Calculations on Ru(cyclo[CH2CHCHCHCHCH]) adsorbed on Ru(0001) precovered with 9.8 O per nm² (1.02 nm² cell) with RPBE//rev-vdW-DF2 (remark: the same calculation in rev-vdW-DF2 missed its lab check on clean surfaces) yield an energy of formation from Ru(s), CH$_{4}$(g) and H$_{2}$(g) of 7.95 eV. With RPBE//rev-vdW-DF2, we obtain for atomic Mo adsorbed on Mo(110) precovered with 8.0 O per nm² (1.12 nm² cell) (remark: the same calculation in rev-vdW-DF2 missed its lab check on clean surfaces) a formation energy relative to Mo(s) of 1.93 eV and a shift in adsorption energy vs. the clean surface (positive if weaker) of 0.94 eV.